Calculations on interstitial Ir in wurtzite GaN (P63mc) (charge 0, spin 1/2, about Cs symmetry, nucleus: Ga with 4 N at 1.91 to 1.96 Å, 4.28 Å from the atom with the most spin) with r2SCAN on HSE06 geometries yield a quadrupole coupling eQVzz/h of ⁶⁹Ga of 3.99 MHz and a net spin on the atom (in its Voronoi cell) of 0.000 electrons.
Calculations on Ca_Ga in monoclinic Ga2O3 (charge +1, spin 1, on the Ga site with 6 O at a mean 2.00 Å, about C1 symmetry, nucleus: Ga with 4 O at 1.81 to 1.88 Å, 3.59 Å from the atom with the most spin) with PBEsol on HSE06 geometries (remark: the sign means little, as η is near 1) yield a quadrupole coupling eQVzz/h of ⁶⁹Ga of -28.9 MHz.